Calculated properties

With PBE+U, we obtain for Eu2Nd3Ni2 in No. 15 a lattice parameter a of 17.30 Å, a lattice constant b of 6.613 Å, a lattice parameter c of 7.306 Å and an interaxial angle β in the conventional cell of 96.70 degrees.
Calculations on BaZrSb6 in No. 12 ((001) biaxial strain, ε = +1.2%) with PBE (remark: doubtful) yield a density of states within about 0.2 eV of the Fermi energy of 0.300 states/eV per atom.
With PET-OMat-S (machine-learned potential), we obtain for Ga3NAs2 in I-4m2 a Hill-averaged shear modulus GH of 48.31 GPa, an aggregate Young's modulus Y (VRH) of 120.2 GPa, an elastic constant C11 of 160.6 GPa, an elastic constant C12 of 26.32 GPa, an elastic constant C13 of 53.77 GPa and an elastic constant C33 of 117.9 GPa.
With PBE+D3(BJ), we obtain for Sn4SSe7 in No. 6 (constrained to the W4SSe7 lattice) a density of states within about 0.4 eV of the Fermi energy of 0.475 states/eV per atom.